First-principles data

A sheet of monoclinic S₂Se₂SnV (space group Pm) (1-layer slab) was studied in PBE+D3(BJ), where its cleavage energy E_cl equals 0.4 J/m2.